Calculated properties

Q: What does DFT-r2SCAN give for tetramanganese nitride [Pm-3m]?
A: The DOS near E<sub>F</sub> (about ±0.4 eV) is 0.894 states/eV per atom, the near-E<sub>F</sub> spin polarization is 37.93 % and the maximum spin magnetic moment on a single atom is 3.399 μ_B.
Experiment gives it an ordered moment of 3.85 μB (ε, for Mn, 77 K, Mn I site, neutron diffraction).